Task: estimate the r2SCAN result for the (121) face of Br3MgNa in Pnma.
Answer: surface formation energy 0.24 J/m2

Q: What does r2SCAN give for the (001) face of B2TaTi in I4_1md?
A: The surface formation energy is 3.16 J/m2.

Task: estimate the r2SCAN+rVV10 result for the (112) surface of Mg3As2 in P42/nmc.
Answer: surface formation energy 0.77 J/m2

Q: What does r2SCAN+D4 give for the (100) face of AsLaS in Pnma?
A: The surface formation energy is 0.64 J/m2.

Q: What does r2SCAN+rVV10 give for the (11-1) face of AlGe4InNa2 in Cc (remark: may be polar)?
A: The surface formation energy is 0.82 J/m2.

Q: What does r2SCAN+rVV10 give for the (001) face of STeZr in P2_1/m?
A: The surface formation energy is 0.13 J/m2.

Task: estimate the r2SCAN+rVV10 result for the (111) face of BaBiK in Pnma.
Answer: surface formation energy 0.47 J/m2

Q: What does r2SCAN give for the (111) surface of ScGa2Al in P4/mmm?
A: The surface formation energy is 1.00 J/m2.

Task: estimate the r2SCAN result for the (10-1) face of O9Ta2Ti2 in C2/m.
Answer: surface formation energy 0.78 J/m2

Q: What does r2SCAN+rVV10 give for the (102) face of NbTe2Ti5 in P-4m2?
A: The surface formation energy is 1.68 J/m2.

Task: estimate the r2SCAN result for the (105) face of Na4OPd2 in I4/mmm.
Answer: surface formation energy 0.51 J/m2

Q: What does r2SCAN give for the (010) face of Ge4O11Te in P-1?
A: The surface formation energy is 0.98 J/m2.

Q: What does r2SCAN+rVV10 give for the (100) surface of HoVO4 in I41/amd?
A: The surface formation energy is 0.83 J/m2.

Q: What does r2SCAN give for the (111) face of Ge3Hf4O16Rb4 in P-4 (remark: may be polar)?
A: The surface formation energy is 0.81 J/m2.

Task: estimate the r2SCAN result for the (110) face of BaHgP2Sn in Cc (remark: may be polar).
Answer: surface formation energy 0.58 J/m2

Q: What does r2SCAN+rVV10 give for the (211) face of Ge4Re3Te3 in Im-3m (remark: may be polar)?
A: The surface formation energy is 1.41 J/m2.

Task: estimate the r2SCAN result for the (010) surface of ZnGaGeN3 in Pna21.
Answer: surface formation energy 1.84 J/m2

Task: estimate the r2SCAN+rVV10 result for the (11-1) face of Bi3I6Te2Tl in C2.
Answer: surface formation energy 0.23 J/m2

Q: What does r2SCAN give for the (10-11) face of CSY2 in P6_3/mmc (remark: may be polar)?
A: The surface formation energy is 1.39 J/m2.

Q: What does r2SCAN+rVV10 give for the (101) surface of TlSb2I3 in C2/m?
A: The surface formation energy is 0.16 J/m2.

Task: estimate the r2SCAN result for the (0001) face of BaCsSb in P-62m.
Answer: surface formation energy 0.32 J/m2

Task: estimate the r2SCAN+rVV10 result for the (100) surface of Pd2Pt in C2/m.
Answer: surface formation energy 1.98 J/m2

Q: What does r2SCAN give for the (0001) face of BBeMgN in P6_3/mmc?
A: The surface formation energy is 1.62 J/m2.

Task: estimate the r2SCAN+U result for the (001) face of double perovskite tricalcium tungstate.
Answer: surface formation energy 1.15 J/m2

Task: estimate the r2SCAN result for the (20-25) face of AlC7NSi7 in R3m (remark: may be polar).
Answer: surface formation energy 3.32 J/m2

Task: estimate the r2SCAN+rVV10 result for the (12-35) face of Po2SbTe2 in R-3m.
Answer: surface formation energy 0.28 J/m2

Task: estimate the r2SCAN result for the (11-20) face of La6Ni6P16S in R3m (no spin) (remark: perhaps lowered by a distortion).
Answer: surface formation energy 1.04 J/m2

Task: estimate the r2SCAN result for the (102) surface of CdBe5Se6 in P21.
Answer: surface formation energy 0.40 J/m2

Task: estimate the r2SCAN+rVV10 result for the (010) face of Ge5S18 in P2.
Answer: surface formation energy 0.10 J/m2

Q: What does r2SCAN+U give for the (001) surface of LaFeGe2O7 in P21/c?
A: The surface formation energy is 1.14 J/m2.

Task: estimate the r2SCAN+rVV10 result for the (10-14) face of MgO3Pd in R3c (remark: may be polar).
Answer: surface formation energy 2.18 J/m2

Q: What does r2SCAN+rVV10 give for the (011) face of CoIrSe3 in P2_1/c (no spin)?
A: The surface formation energy is 1.13 J/m2.